Simulation summary

formula & symmetry & case & method & result \\
\hline
BN$_{2}$ & No. 205 & - & r2SCAN meta-GGA & bulk modulus B$_{0}$ 324 GPa \\
Br$_{2}$Ca$_{10}$Cl$_{2}$Cs$_{5}$F$_{21}$ & No. 5 & - & r2SCAN meta-GGA & bulk modulus B$_{0}$ 49 GPa \\
As$_{5}$CdCuSi$_{3}$ & No. 5 & - & r²SCAN+rVV10 & calculated energy gap 0.00 eV \\
Ti6Ge5 & Ibam & (010) surface & r2SCAN meta-GGA & E$_{surf}$ 1.59 J m⁻² \\